Calculated properties

With r²SCAN, we obtain for the (001) surface of Ti2Mo5 (space group C2/m) (13.9 Å film) a surface energy per unit area of 3.24 J m⁻².

Calculations on the (10$\bar{1}$0) surface plane of InGaO$_3$ II (8.6 Å thick) with PBE (remark: doubtful: it includes the strain energy of another functional's geometry) yield a surface energy per unit area of 0.87 J m⁻².

With PBEsol, we obtain for the (100) surface plane of YAgTe$_2$ (space group P$\bar{4}$2$_1$m) (6.9 Å thick) a surface energy per unit area of 0.41 J m⁻².

With PBE, we obtain for the (11-20) surface of GaAlAsSb (space group P3m1) (6.3 Å film) a surface energy per unit area of 0.46 J m⁻².

Calculations on the (110) surface plane of TiPd$_2$Zn (space group P4/mmm) (6.8 Å thick) with PBE (remark: doubtful: it includes the strain energy of another functional's geometry) yield a surface energy per unit area of 1.37 J m⁻².

With PBE+D3, we obtain for the (010) surface plane of orthorhombic MgGeN$_2$ (16.6 Å thick) (remark: doubtful: it includes the strain energy of another functional's geometry) a surface energy per unit area of 2.04 J m⁻².

With LDA, we obtain for the (010) surface plane of Si$_2$P$_2$O (space group Cmc2$_1$) (9.5 Å thick) (remark: doubtful: it includes the strain energy of another functional's geometry) a surface energy per unit area of 0.92 J m⁻².

Calculations on the (0001) surface plane of hcp Rh (13.2 Å thick) with PET-OMat-S (machine-learned potential) yield a surface energy per unit area of 2.03 J m⁻².